DFT results

According to r²SCAN with semicore states, a Zn atom (bonded to 4 O at 1.99 to 2.13 Å) in amorphous InGaZnO4 of low density (4.75 g/cm³) (defect-free, quenched sample 7) (remark: such values missed their lab check; a learned potential made the glass; the sign means little, as η is near 1) has a ⁶⁷Zn quadrupole coupling C_Q (eQV_zz/h) of -15.9 MHz.